Calculated properties

crystal & case & theory & remark & transition level above valence band of monoclinic HfO2 (-1/-2) [eV] \\
\hline
O vacancy near the interface of the (001) face of monoclinic HfO2 on amorphous SiO2 & defect depth 0.2 Å from interface 1, host m-HfO2 & r²SCAN & one site in one model; one charge is only metastable; a lower electronic state wasn't relaxed; the same calculation in HSE06 missed its lab check & 4.79 \\